Calculations on monoclinic C8H14CuN4O6 in P21, #4 with r2SCAN+rVV10 yield an elastic constant (C46) of -3.7 GPa.
Calculations on monoclinic Sn2Zn2SbAs3 in C2, #5 with r2SCAN+rVV10 yield an elastic constant (C46) of 0.0 GPa.
Calculations on Ga2MoO6 in P42/mnm with r2SCAN meta-GGA yield an elastic constant (C11) of 281 GPa, an elastic constant (C12) of 190 GPa, an elastic constant (C13) of 152 GPa, an elastic constant (C33) of 452 GPa, an elastic constant (C44) of 102 GPa and an elastic constant (C66) of 202 GPa.
Calculations on monoclinic IrBr3 in C2/m, #12 with r2SCAN+rVV10 yield an elastic constant (C46) of -0.5 GPa.